rev-vdW-DF2 gives the reaction Ni(Me-amd)* → Ni* + Me-amd* on Al/Ni-terminated NiAl(110) (Me-amd: N,N'-dimethylacetamidinate) (remark: the saddle has no imaginary mode on a rigid slab) a d(Ni–N) at the transition state for the bond being cleaved of 3.21 Å, a q_Bader(ads) at the TS of -1.55 e and a ΔZPE‡ (forward) of -0.01 eV.
rev-vdW-DF2 gives the reaction Ni(CH3NC(CH3)NCH2)(Me-amd)* → Ni(Me-amd)* + CH3NC(CH3)NCH2* on Ni-terminated δ-Ni2Si(100) (axes b < a < c) (Me-amd: N,N'-dimethylacetamidinate) a d(Ni–N) at the transition state for the bond being cleaved of 2.52 Å, a transition-state imaginary-mode wavenumber with immobile slab atoms, sign dropped of 65 cm^-1, a q_Bader(ads) at the TS of -0.59 e and a ΔZPE‡ (forward) of -0.02 eV.
rev-vdW-DF2 gives the reaction Ni(iPr-dad)* → Ni* + iPr-dad* on Si-terminated NiSi2(111) (iPr-dad: 1,4-diisopropyl-1,4-diazabutadiene) (remark: the saddle has no imaginary mode on a rigid slab; the barrier may be too low, as DFT didn't follow the whole path) a d(Ni–N) at the transition state for the bond being cleaved of 2.71 Å, a q_Bader(ads) at the TS of -1.73 e and a ΔZPE‡ (forward) of -0.02 eV.